DFT results

Sr2Rh3PtGa4 (P-4m2, tetragonal), neutral Va_Rh (5-fold site), 30-atom cell, from the pure elements by DFT (r2SCAN) -> E_f 1.6 eV
ZrTa2Fe3 (P4/mmm, tetragonal) by EAM (force field) -> elastic modulus C44 88.63 GPa, VRH Poisson's ratio 0.349, speed of sound (longitudinal, polycrystalline) 4.311 km s⁻¹, vt (polycrystal) 2.074 km s⁻¹, Debye temperature derived from elastic moduli 285.2 K